HfRuGe (P-62m) (r2SCAN structure) was studied in DFT (PBEsol), where its ⟨v_F⟩ equals 5.05 ×10⁵ m/s.

the formation of Rh(SiH3)2(acac)(cod) from Rh(acac)(cod) and Si2H6 by gas-phase oxidative addition (acac: acetylacetonate, cod: 1,5-cyclooctadiene) was studied in r²SCAN-D4//ωB97X-D3(BJ) (remark: the same calculation in ωB97M-V missed its lab check on activation energies), where its enthalpic barrier at 298 K from infinitely separated reactants along the singlet reaction path equals 42.1 kJ mol⁻¹.

Interstitial Si (Si_i) in 4H-CSi (net spin moment: 1 μB for charge +3, 0 μB for charge +2) was studied in r2SCAN meta-GGA (remark: one charge is never the lowest (negative U)), where its offset ΔQ of the potential energy curve minima for charge states +3 and +2 equals 0.68 amu^½ Å and its largest atom displacement on changing charge state, +3/+2 equals 0.05 Å.

A N interstitial (N_i) in monoclinic HfO2 (P21/c) (net spin moment: 0 μB for charge +3, 1 μB for charge +2) was studied in DD-r²SCAN, where its offset ΔQ of the potential energy curve minima for charge states +3 and +2 equals 2.67 amu^½ Å and its largest atom displacement on changing charge state, +3/+2 equals 0.15 Å.